Calculated properties

CrB-type scandium monosilicide [Cmcm, no. 63] (at p = 2.5 GPa) was studied in r2SCAN-L, where its D(E) averaged from about 0.2 eV below to about 0.2 eV above EF equals 0.506 states/eV per atom and its average Fermi velocity equals 4.350 10⁵ m/s.